First-principles data

Ba2Sr2AsSbCl2 (P2/m) was studied in DD-RSH-CAM, where its theoretical minimum direct energy gap equals 1.970 eV.
Within PET-OMAD-S (machine-learned potential), Y2Pt3PdZn2 (#156) is found to have an atomic volume of 18 Å³/atom.
Within r2SCAN+rVV10, FrKI2 (#166) (remark: doubtful: it includes the strain energy of another functional's geometry) is found to have a formation enthalpy of -1.9 eV atom⁻¹.
MnFe2ZnN (P4/mmm) was studied in MACE-MPA-0 (machine-learned potential) (remark: without LO-TO splitting), where its highest optical phonon frequency at Γ equals 545 1/cm.
Within SevenNet-l3i5 (machine-learned potential), Al2PSbO8 (#65) is found to have a formation enthalpy of -2.2 eV atom⁻¹.
MgCu2SnTe4 (#111) was studied in PET-OMat-S (machine-learned potential), where its bulk modulus B0 equals 42 GPa.
Ca2NI (#194) (P = 1 GPa) was studied in r2SCAN (remark: without LO-TO splitting), where its highest optical phonon frequency at Γ equals 477 1/cm.
CdGeBi2 (#122) was studied in PET-MAD-S 1.6 (machine-learned potential), where its lowest optical-branch frequency at the BZ center (negative for an imaginary mode) equals 23.75 1/cm.